Computed values

| Formula | Space group | System | Method | Remark | Result |
|---|---|---|---|---|---|
| geikielite (MgTiO3) | R-3 | Si substituting for Mg, 1 in 8 | DFT (r2SCAN) | - | M$_{tot}$ per cell 2 μB; maximum site-projected spin moment 0.265 μB |
| TlBr$_2$I | P6$_3$/mmc, hexagonal | sulfur dopant on an iodine site, 1 in every 8 substituted | DFT (r2SCAN) | - | M$_{tot}$ per cell 1 μB; maximum site-projected spin moment 0.567 μB |
| iron cobalt arsenide (FeCoAs$_4$) | P2/m, monoclinic | - | DFT-PBEsol | - | DOS near E$_F$ (about ±0.4 eV) 0.378 states/eV per atom; spin polarisation near the Fermi level 15.73 %; maximum site-projected spin moment 0.271 μB |
| cobalt molybdenum phosphide (CoMoP$_2$) | P6$_3$/mmc, hexagonal | - | DFT (r2SCAN) | - | E$_f$ -0.6 eV per atom |
| Pb3CdTe4 | R-3m | (11-20) surface, 4.5 Å film | DFT (r2SCAN) | - | EA 3.7 eV |
| Zn$_4$STe$_3$ | Cm, monoclinic | aluminum dopant on a zinc site (site 4 of 4), 6.25% Al substitution | r2SCAN+D4 | - | computed maximum gap around the Fermi energy 1.276 eV; computed energy separation between the highest filled and lowest empty states 0.000 eV |
| (001) intermetallic Mg$_2$PdSn$_2$ surface | I4$_1$/amd, tetragonal | 14.7 Å thick film | DFT-PBEsol | - | γ$_{surf}$ 0.8 J m⁻² |
| vanadium chromium germanide (V$_3$Cr$_3$Ge$_2$) | R32, rhombohedral | - | DFT-PBEsol | - | frequency of the lowest Γ-point optical mode (negative values denote imaginary frequencies) 155.8 1/cm |
| (010) intermetallic Ru$_3$Co$_2$Cu surface | Amm2, orthorhombic | 6.6 Å thick film | DFT-PBEsol | - | γ$_{surf}$ 3.0 J m⁻² |
| BaAg10Zn2 | P-1 | neutral H interstitial, 26-atom cell, from the pure elements | optB86b-vdW | doubtful: it includes the strain energy of another functional's geometry | energy of formation 0.2 eV |
| ruthenium copper oxide (RuCu$_2$O$_5$) | C2/m, monoclinic | neutral antisite ruthenium on the copper sublattice (4-fold site), 32-atom supercell, elemental reference states | r2SCAN+D3(BJ) | - | energy of formation -0.7 eV |
| molybdenum phosphide (Mo$_8$P$_5$) | Pm, monoclinic | arsenic dopant on a phosphorus site (site 3 of 5), 1 in every 10 substituted | DFT (r2SCAN) | - | energy of substitution 1.2 eV |